Simulation summary

Task: estimate the dielectric-dependent PBE0 result for a 4H-SiC channel with an amorphous Si$_{0.8}$Ta$_{0.2}$O$_{2.1}$ dielectric (remark: a learned potential made the glass).
Answer: calculated insulator bandgap E$_g$ 8.245 eV

Task: estimate the r²SCAN+rVV10 result for MoSi2-type TaNi$_2$(110)/tetragonal CoPt(101).
Answer: interfacial work of separation 4.89 J/m², shortest interatomic distance across the interface 2.58 Å and CPD -0.33 eV

Task: estimate the r²SCAN+rVV10 result for cubic RuAl(110)/monoclinic HfSe$_3$(001) (remark: this method failed a lab check: work of separation).
Answer: interfacial work of separation 1.66 J/m²

Task: estimate the r²SCAN+rVV10 result for Pnma NdGaO3(001) on Pnma LaRhO3(100).
Answer: interfacial work of separation 3.33 J/m², shortest interatomic distance across the interface 1.98 Å and dipole potential step across the interface 0.41 eV